* WTiO₅ (I4mm, No. 107), at 10 GPa: HSE06 hybrid DFT calculated direct band gap 2.098 eV
* silver indium molybdate (I4̄, No. 82), at 5 GPa: HSE06@PBE calculated electronic band gap 2.5 eV; vs lab value: AgInMo2O8 (phase not stated): optical gap 2.25 eV (powder, nanostructure, hydrothermal nanosheets, from absorption edge, UV-vis diffuse reflectance)